Calculated properties

HSE06 run on palmierite-type Sr3V2O8, substitutional In impurity at the Sr site (In_Sr) (10-fold site), 1 in every 6 substituted (remark: doubtful: it includes the strain energy of another functional's geometry) finished: substitution energy = 5.97 eV
r²SCAN run on CsCl-type TiRu finished: density of states within about 0.4 eV of the Fermi level = 0.253 states/eV per atom
r²SCAN run on chalcopyrite ZnGeAs2 in No. 122, substitutional Ga impurity at the Ge site (Ga_Ge), 1 in every 10 substituted (remark: doubtful) finished: substitution energy = -0.31 eV
PBEsol run on SrLa2Cu6 in P6/mmm, (10-10) surface, 6.4 Å film finished: work function = 3.37 eV
LDA run on monoclinic Mg3Zn3S4Se2 in No. 8, substitutional Sb impurity at the Se site (Sb_Se) (next to 2 Mg and 2 Zn), 1 in every 6 substituted finished: computed gap between filled and empty levels = 0.112 eV
r2SCAN+rVV10 run on IrNi in I41/amd, (001) surface, 5.6 Å film finished: density of states within about 0.2 eV of the Fermi level = 1.626 states/eV per atom
PBEsol run on hexagonal CoPt5 in No. 189, substitutional Al impurity at the Pt site (Al_Pt) (next to 2 Co and 10 Pt), 1 in every 30 substituted finished: substitution energy = -2.54 eV
PBEsol run on hexagonal PdCu2Sn2 in No. 187, substitutional Zn impurity at the Pd site (Zn_Pd), 1 in every 6 substituted finished: substitution energy = 1.75 eV
r²SCAN run on D0c Pt3Al, substitutional Co impurity at the Al site (Co_Al), 1 in every 8 substituted (remark: doubtful) finished: net spin moment of the cell = 3.409 μB
r²SCAN run on Hf2NbVN4 in Cm finished: volume = 10.9 Å³/atom
rVV10 run on rhombohedral Pt3TeS4Se in No. 146, sheet, 2 layers thick finished: cleavage energy = 0.59 J/m2
PBEsol run on BaPd2Sb2, (100) film, roughly 7 angstroms thick finished: work function = 3.80 eV